Simulation summary

crystal  case  method  remark  result
bare Ta(110)  ordered monolayer of the thiol C12H10S (R-SH → RS* + ½ H2, R = biphenyl-4-yl), 4.35 molecules per nm², 2 per cell  BEEF-vdW on rev-vdW-DF2 geometries  not checked against measurements  per-molecule reaction energy ΔE$_{r}$ (from the uncoated surface and gaseous reactant, ΔE$_{r}$ < 0 favorable) -2.94 eV; substrate workfunction (WF) before SAM deposition 5.00 eV
uncoated beta-Ga$_{2}$O$_{3}$(010)  ordered monolayer of the alcohol C18H38O (R-OH → RO* + H*, R = octadecyl, H* on a surface anion), coverage 4.37 molecules nm⁻², 3 per surface cell  BEEF-vdW on rev-vdW-DF2 geometries  not checked against measurements; the uncoated surface has a lower, rebuilt form  per-molecule reaction energy ΔE$_{r}$ (from the uncoated surface and gaseous reactant, ΔE$_{r}$ < 0 favorable) -2.57 eV
unmodified gold (111)  ordered monolayer of the phosphonic acid C10H6F17O3P (R-PO(OH)2 → RPO3* + H2, R = 1H,1H,2H,2H-perfluorodecyl), coverage 2.29 molecules nm⁻², 1 per surface cell  optB88-vdW on rev-vdW-DF2 geometries  not checked against measurements; without the herringbone reconstruction  per-molecule reaction energy ΔE$_{r}$ (from the uncoated surface and gaseous reactant, ΔE$_{r}$ < 0 favorable) 0.10 eV
bare wurtzite ZnO(10$\bar{1}$0)  ordered monolayer of the phosphonic acid C11H26NO3P (R-PO(OH)2 → RPO3H* + H*, R = 11-aminoundecyl, H* on a surface anion), coverage 3.98 molecules nm⁻², 2 per surface cell  BEEF-vdW on rev-vdW-DF2 geometries  not checked against measurements; a proton has passed between the heads, so the equation gives their average form  per-molecule reaction energy ΔE$_{r}$ (from the uncoated surface and gaseous reactant, ΔE$_{r}$ < 0 favorable) -3.27 eV
bare Ni(111)  ordered monolayer of the alkyne C14H26 (R-C≡CH → RCC* + ½ H2, R = dodecyl), 4.81 molecules per nm², 1 per cell  rev-vdW-DF2  not checked against measurements  per-molecule reaction energy ΔE$_{r}$ (from the uncoated surface and gaseous reactant, ΔE$_{r}$ < 0 favorable) -2.77 eV; reaction energy per unit area relative to the uncoated surface and gas-phase molecules (negative = favorable) -13.3 eV/nm²; substrate workfunction (WF) before SAM deposition 5.36 eV
bare rutile GeO$_{2}$(110)  ordered monolayer of the amine C12H27N (R-NH2 → RNH2*, R = dodecyl), coverage 3.74 molecules nm⁻², 2 per surface cell  BEEF-vdW on rev-vdW-DF2 geometries  not checked against measurements; sensitive to the slab's thickness  per-molecule reaction energy ΔE$_{r}$ (from the uncoated surface and gaseous reactant, ΔE$_{r}$ < 0 favorable) -1.89 eV
Si(110), with one H on each top Si atom  ordered monolayer of the alkene C20H40 (Si-H* + R-CH=CH2 → Si-CH2CH2R*, R = octadecyl), 4.79 molecules per nm², 2 per cell  BEEF-vdW on rev-vdW-DF2 geometries  not checked against measurements  per-molecule reaction energy ΔE$_{r}$ (from the uncoated surface and gaseous reactant, ΔE$_{r}$ < 0 favorable) -2.20 eV
unfunctionalized RuAl(110)  ordered monolayer of the carboxylic acid C11H5F17O2 (R-COOH → RCOO* + ½ H2, R = 1H,1H,2H,2H-perfluorodecyl), coverage 2.28 molecules nm⁻², 2 per surface cell  rev-vdW-DF2  not checked against measurements; r2SCAN+rVV10's magnetism here may be an artefact  per-molecule reaction energy ΔE$_{r}$ (from the uncoated surface and gaseous reactant, ΔE$_{r}$ < 0 favorable) -1.92 eV; reaction energy per unit area relative to the uncoated surface and gas-phase molecules (negative = favorable) -4.4 eV/nm²; substrate workfunction (WF) before SAM deposition 4.95 eV
bare WC(0001), ending in W  ordered monolayer of the thiol C8H18S (R-SH → RS* + ½ H2, R = octyl), coverage 3.9 molecules nm⁻², 2 per surface cell  rev-vdW-DF2  not checked against measurements  per-molecule reaction energy ΔE$_{r}$ (from the uncoated surface and gaseous reactant, ΔE$_{r}$ < 0 favorable) -3.20 eV; reaction energy per unit area relative to the uncoated surface and gas-phase molecules (negative = favorable) -12.5 eV/nm²; substrate workfunction (WF) before SAM deposition 5.13 eV
bare Pt(111)  ordered monolayer of the carboxylic acid C13H23F3O2 (R-COOH → RCOO* + ½ H2, R = 12,12,12-trifluorododecyl), 4.28 molecules per nm², 2 per cell  optB88-vdW on rev-vdW-DF2 geometries  not checked against measurements  per-molecule reaction energy ΔE$_{r}$ (from the uncoated surface and gaseous reactant, ΔE$_{r}$ < 0 favorable) -1.70 eV
unmodified rhodium (111)  ordered monolayer of the sulfonic acid C4H10O3S (R-SO3H → RSO3* + ½ H2, R = butyl), coverage 4.02 molecules nm⁻², 1 per surface cell  r2SCAN+rVV10 on rev-vdW-DF2 geometries  not checked against measurements  per-molecule reaction energy ΔE$_{r}$ (from the uncoated surface and gaseous reactant, ΔE$_{r}$ < 0 favorable) -1.74 eV; substrate workfunction (WF) before SAM deposition 5.24 eV
bare Al(111)  ordered monolayer of the sulfonic acid C18H38O3S (R-SO3H → RSO3* + ½ H2, R = octadecyl), 4.15 molecules per nm², 2 per cell  optB88-vdW on rev-vdW-DF2 geometries  not checked against measurements; a thicker slab binds a little more weakly  per-molecule reaction energy ΔE$_{r}$ (from the uncoated surface and gaseous reactant, ΔE$_{r}$ < 0 favorable) -4.33 eV
bare rutile TiO2(110)  ordered monolayer of the carboxylic acid C7HF5O2 (R-COOH → RCOO* + H*, R = pentafluorophenyl, H* on a surface anion), 2.61 molecules per nm², 1 per cell  BEEF-vdW on rev-vdW-DF2 geometries  not checked against measurements; sensitive to the slab's thickness  per-molecule reaction energy ΔE$_{r}$ (from the uncoated surface and gaseous reactant, ΔE$_{r}$ < 0 favorable) -1.63 eV
unmodified niobium (110)  ordered monolayer of the carboxylic acid C11H5F17O2 (R-COOH → RCOO* + ½ H2, R = 1H,1H,2H,2H-perfluorodecyl), coverage 2.61 molecules nm⁻², 1 per surface cell  r2SCAN+rVV10 on rev-vdW-DF2 geometries  not checked against measurements; a carboxylate has bent over, and binds through its carbon too  per-molecule reaction energy ΔE$_{r}$ (from the uncoated surface and gaseous reactant, ΔE$_{r}$ < 0 favorable) -4.25 eV
unmodified copper (110)  ordered monolayer of the thiol C18H38S (R-SH → RS* + ½ H2, R = octadecyl), coverage 4.46 molecules nm⁻², 2 per surface cell  rev-vdW-DF2  not checked against measurements; without the metal adatoms that real thiolates bind; a thicker slab binds a little more weakly  per-molecule reaction energy ΔE$_{r}$ (from the uncoated surface and gaseous reactant, ΔE$_{r}$ < 0 favorable) -2.93 eV; reaction energy per unit area relative to the uncoated surface and gas-phase molecules (negative = favorable) -13.1 eV/nm²
bare rutile SnO2(110)  ordered monolayer of the amine C18H39N (R-NH2 → RNH2*, R = octadecyl), 4.66 molecules per nm², 2 per cell  rev-vdW-DF2  not checked against measurements; sensitive to the slab's thickness; not every molecule is bonded to the surface  per-molecule reaction energy ΔE$_{r}$ (from the uncoated surface and gaseous reactant, ΔE$_{r}$ < 0 favorable) -2.68 eV; reaction energy per unit area relative to the uncoated surface and gas-phase molecules (negative = favorable) -12.5 eV/nm²
4H-SiC(0001), with one OH on each top Si atom  ordered monolayer of the aminosilane C16H34F3NSi (O-H* + R-SiMe2(NMe2) → O-SiMe2R* + HNMe2, R = 12,12,12-trifluorododecyl), coverage 2.04 molecules nm⁻², 1 per surface cell  rev-vdW-DF2  not checked against measurements; on the hexagonally stacked one of this polytype's two terraces; the reference surface relaxed to a lower form  per-molecule reaction energy ΔE$_{r}$ (from the uncoated surface and gaseous reactant, ΔE$_{r}$ < 0 favorable) -1.02 eV; reaction energy per unit area relative to the uncoated surface and gas-phase molecules (negative = favorable) -2.1 eV/nm²
hydroxylated monoclinic HfO2(-111), with 2.3 terminal OH and 2.3 bridging OH per nm²  ordered monolayer of the silanetriol C10H7F17O3Si (O-H* + R-Si(OH)3 → O-Si(OH)2R* + H2O, R = 1H,1H,2H,2H-perfluorodecyl), 2.29 molecules per nm², 1 per cell  r2SCAN+rVV10 on rev-vdW-DF2 geometries  not checked against measurements; the silanes aren't cross-linked; protons moved, so the layer isn't quite the equation's product; includes a rearrangement of the surface  per-molecule reaction energy ΔE$_{r}$ (from the uncoated surface and gaseous reactant, ΔE$_{r}$ < 0 favorable) -2.35 eV
unmodified iridium (111)  ordered monolayer of the phosphonic acid C12H11O3P (R-PO(OH)2 → RPO3H* + ½ H2, R = biphenyl-4-yl), coverage 5.24 molecules nm⁻², 2 per surface cell  r2SCAN+rVV10 on rev-vdW-DF2 geometries  not checked against measurements; a thicker slab probably binds a little more strongly  per-molecule reaction energy ΔE$_{r}$ (from the uncoated surface and gaseous reactant, ΔE$_{r}$ < 0 favorable) -2.13 eV
pristine (001) facet of monoclinic-phase ZrO$_{2}$  ordered monolayer of the sulfonic acid C6H6O3S (R-SO3H → RSO3* + H*, R = phenyl, H* on a surface anion), coverage 2.48 molecules nm⁻², 2 per surface cell  optB88-vdW on rev-vdW-DF2 geometries  not checked against measurements; the surface may rebuild to a lower form; includes a rearrangement of the surface  per-molecule reaction energy ΔE$_{r}$ (from the uncoated surface and gaseous reactant, ΔE$_{r}$ < 0 favorable) -3.22 eV
clean hexagonal La$_{2}$O$_{3}$(0001) slab  ordered monolayer of the alcohol C10H5F17O (R-OH → RO* + H*, R = 1H,1H,2H,2H-perfluorodecyl, H* on a surface anion), coverage 3.74 molecules nm⁻², 2 per surface cell  rev-vdW-DF2  not checked against measurements; includes a rearrangement of the surface  per-molecule reaction energy ΔE$_{r}$ (from the uncoated surface and gaseous reactant, ΔE$_{r}$ < 0 favorable) -1.81 eV; reaction energy per unit area relative to the uncoated surface and gas-phase molecules (negative = favorable) -6.8 eV/nm²
unmodified silver (111)  ordered monolayer of the alkyne C14H26 (R-C≡CH → RCC* + ½ H2, R = dodecyl), coverage 5.56 molecules nm⁻², 2 per surface cell  BEEF-vdW on rev-vdW-DF2 geometries  not checked against measurements  per-molecule reaction energy ΔE$_{r}$ (from the uncoated surface and gaseous reactant, ΔE$_{r}$ < 0 favorable) -0.42 eV; substrate workfunction (WF) before SAM deposition 4.65 eV
clean alpha-Al$_{2}$O$_{3}$ (1$\bar{1}$02)  ordered monolayer of the sulfonic acid C4H10O3S (R-SO3H → RSO3* + H*, R = butyl, H* on a surface anion), coverage 2.74 molecules nm⁻², 2 per surface cell  optB88-vdW on rev-vdW-DF2 geometries  not checked against measurements  per-molecule reaction energy ΔE$_{r}$ (from the uncoated surface and gaseous reactant, ΔE$_{r}$ < 0 favorable) -3.89 eV
unfunctionalized ZrN(100)  ordered monolayer of the thiol C18H38S (R-SH → RS* + ½ H2, R = octadecyl), coverage 3.18 molecules nm⁻², 1 per surface cell  BEEF-vdW on rev-vdW-DF2 geometries  not checked against measurements  per-molecule reaction energy ΔE$_{r}$ (from the uncoated surface and gaseous reactant, ΔE$_{r}$ < 0 favorable) -2.71 eV; substrate workfunction (WF) before SAM deposition 2.71 eV